Computed values

compound  symmetry  theory  remark  result
AlCd₆Ga₇Pt₂Sr₄  #121  PET-MAD-S 1.6 (machine-learned potential)  -  highest phonon frequency at q = 0 for the cell used in the calculation 229.7 cm-1
Au₈Fe₃MnZn₄  #221  MACE-MPA-0 (machine-learned potential)  -  highest phonon frequency at q = 0 for the cell used in the calculation 178.5 cm-1; formation energy referenced to the Fm3̄m phases of MnAu₂Zn and FeAu₂Zn -7.334 meV atom⁻¹
PbSSnTe  #25  DFT-PBEsol  -  highest phonon frequency at q = 0 for the cell used in the calculation 186.1 cm-1
H₆MnNa₂  #225  DFT-PBEsol  -  highest phonon frequency at q = 0 for the cell used in the calculation 1736 cm-1; largest local magnetic moment (spin contribution) 3.016 Bohr magnetons; Voigt-Reuss-Hill Poisson ratio ν_VRH 0.235; longitudinal sound speed in the polycrystalline material 4.710 km/s; polycrystalline transverse sound velocity 2.773 km/s; θ_D from elastic constants 415.8 K
Mo₄N₈TiV₂Zr  #12  PET-OMat-S (machine-learned potential)  -  highest phonon frequency at q = 0 for the cell used in the calculation 602.9 cm-1; formation energy referenced to the P2/m phases of ZrVMo₂N₄ and TiVMo₂N₄ 3.484 meV atom⁻¹
CoNiTi₂  #38  SevenNet-0 (machine-learned potential)  -  highest phonon frequency at q = 0 for the cell used in the calculation 259.5 cm-1
CaCdNb₄O₁₂  #12  MACE-MPA-0 (machine-learned potential)  -  highest phonon frequency at q = 0 for the cell used in the calculation 706.8 cm-1
Ba₂CaMgN₈  #5  PET-OMat-S (machine-learned potential)  -  highest phonon frequency at q = 0 for the cell used in the calculation 1565 cm-1
Ba2Sr2SO3  I4/mmm  DFT-PBEsol  -  highest phonon frequency at q = 0 for the cell used in the calculation 340.0 cm-1
Bi₇In₈P  #44  PET-OMat-S (machine-learned potential)  -  highest phonon frequency at q = 0 for the cell used in the calculation 245.9 cm-1; formation energy referenced to the P42/mnm phases of InBi and InP 26.69 meV atom⁻¹
Ba₃Br₄Mg₂S₄Sr  #38  PET-MAD-S 1.6 (machine-learned potential)  -  highest phonon frequency at q = 0 for the cell used in the calculation 373.3 cm-1; formation energy referenced to the I4/mmm phases of Ba₂MgS₂Br₂ and Sr₂MgS₂Br₂ 1.732 meV atom⁻¹
Ge₈ScY₃  #21  MACE-MPA-0 (machine-learned potential)  -  highest phonon frequency at q = 0 for the cell used in the calculation 225.5 cm-1; formation energy referenced to the I41/amd phases of YGe₂ and ScGe₂ 12.48 meV atom⁻¹
SnPb5S3TeSe2  Cm  PET-OMat-S (machine-learned potential)  -  highest phonon frequency at q = 0 for the cell used in the calculation 198.6 cm-1; formation energy referenced to the Cm phases of SnPb₅S₃Te₃ and SnPb₅S₃Se₃ 1.450 meV atom⁻¹
BaPb₃SSe₃  #139  SevenNet-0 (machine-learned potential)  -  highest phonon frequency at q = 0 for the cell used in the calculation 189.7 cm-1
As₃Hg₄K  #123  SevenNet-l3i5 (machine-learned potential)  doubtful: it relaxed to a cell whose proportions differ from the given one's by over 8%  highest phonon frequency at q = 0 for the cell used in the calculation 172.7 cm-1
CaIrO₄  #15  MACE-MPA-0 (machine-learned potential)  -  highest phonon frequency at q = 0 for the cell used in the calculation 684.8 cm-1